{"formula": "tetragonal Fr2HgF2Cl2", "sg": "I4/mmm", "case": "(100) surface, 7.4 Å film", "xc": "HISS", "remark": "doubtful: it includes the strain energy of another functional's geometry", "surface energy [J/m2]": 0.19}
{"formula": "orthorhombic Ca2MgSbBi", "sg": "Cmc2_1", "xc": "PET-OMat-S+D3(BJ) (machine-learned potential)", "bulk modulus [GPa]": 36}
{"formula": "rhombohedral Co2AgAl4", "sg": "R3m", "case": "Co-site Fe (FeCo) (3-fold site), 1 in 8", "xc": "PBEsol+DMFT", "largest lasting moment of a d shell in the paramagnet [μB]": 2.169, "largest instantaneous moment of a d shell [μB]": 2.491}
{"formula": "tetragonal In3Al2N5", "sg": "I-4m2", "case": "neutral missing N atom (VN) (site 2 of 3), 50-atom cell", "xc": "LDA", "theoretical widest gap near the Fermi level [eV]": 1.384, "theoretical gap between filled and empty levels [eV]": 0.000, "lab value": "Al0.40In0.60N (alloy, P63mc): optical gap 2.3 eV (film, 298 K, apparent gap, high residual carrier concentration, optical transmittance)"}